Q: What does hybrid DFT (HSE06) give for an O vacancy with 2 N in place of 2 O beside it near the interface of amorphous HfO$_2$ on amorphous In$_3$GaZn$_2$O$_8$ (0.1 Å into the amorphous HfO2 from interface 1) (remark: one site in one model; a metastable level; the glass itself may hold the carrier; a nearby site is lower; a lower state of another sort isn't counted; the defect moves or rebonds away from this site; includes a wider rearrangement of the stack; this method missed its lab check)?
A: The +2/+1 CTL referenced to the VBM of amorphous In$_3$GaZn$_2$O$_8$ is 2.23 eV.

Task: estimate the TASK result for interstitial-type H defect near the boundary of non-crystalline Al$_2$O$_3$ on non-crystalline In$_3$GaZn$_2$O$_8$ (0.5 Å into the amorphous Al2O3 from interface 2, bonded to 1 O at charge +1, bonded to 1 In + 1 Zn at charge -1) (remark: one site in one model; a metastable level in HSE06; the same calculation in HSE06 missed its lab check).
Answer: 0/-1 CTL referenced to the VBM of amorphous In$_3$GaZn$_2$O$_8$ 0.43 eV